PBEsol predicts that NiAs-type nickel bismuthide has a density of 11.79 g/cc, an energy above the convex hull of competing phases of 4 meV atom⁻¹ and a density of states at the Fermi level of 0.65 per eV per atom.
r2SCANh gives Ge2Te3 (P-31m) a density of 5.72 g/cc and an energy above the convex hull of competing phases of 39 meV atom⁻¹.
r2SCAN+rVV10 gives hexagonal YbAgSn (P-6m2) a density of 9.51 g/cc, an energy above the convex hull of competing phases of -53 meV atom⁻¹, an E_coh of 3.57 eV atom⁻¹ and a density of states at the Fermi level of 0.95 per eV per atom.
r2SCAN predicts that cubic AcGaO3 (Pm-3m) has a density of 9.31 g/cc, an energy above the convex hull of competing phases of -42 meV atom⁻¹ and an E_coh of 5.91 eV atom⁻¹.
r2SCAN+rVV10 predicts that tetragonal MgHg2Cd2Te5 (I-4m2) has a density of 6.22 g/cc, an energy above the convex hull of competing phases of 4 meV atom⁻¹ and an E_coh of 2.32 eV atom⁻¹.
r2SCAN predicts that NaY27B53 (P-6m2) (no spin) has a density of 4.98 g/cc, an E_coh of 6.00 eV atom⁻¹ and a density of states at the Fermi level of 0.297 per eV per atom.
In the lab, CaZnSiO4·H2O (Cc) shows a density of 3.3 g/cm³ (clinohedrite, single crystal). r2SCAN gives clinohedrite (CaZnSiO4·H2O) a density of 3.35 g/cc, an energy above the convex hull of competing phases of -11 meV atom⁻¹ and an E_coh of 4.98 eV atom⁻¹.
r2SCAN gives ZnGaAsS (R3m) a density of 4.72 g/cc, an energy above the convex hull of competing phases of 41 meV atom⁻¹ and an E_coh of 3.20 eV atom⁻¹.
r2SCAN+rVV10 gives orthorhombic Hf3CuO (Cmcm) a density of 13.10 g/cc, an energy above the convex hull of competing phases of 17 meV atom⁻¹, an E_coh of 6.65 eV atom⁻¹ and a density of states at the Fermi level of 0.76 per eV per atom.
r2SCAN predicts that orthorhombic Y2Rh2Ga (Immm) has a density of 7.55 g/cc, an energy above the convex hull of competing phases of -8 meV atom⁻¹, an E_coh of 5.32 eV atom⁻¹ and a density of states at the Fermi level of 0.50 per eV per atom.
r2SCAN gives hexagonal BaSi4O9 (P-6c2) a density of 3.80 g/cc, an energy above the convex hull of competing phases of 10 meV atom⁻¹ and an E_coh of 6.38 eV atom⁻¹.
r2SCAN gives trigonal La3Al4Si6 (P-3m1) a density of 4.07 g/cc, an energy above the convex hull of competing phases of 1 meV atom⁻¹, an E_coh of 4.69 eV atom⁻¹ and a density of states at the Fermi level of 0.34 per eV per atom.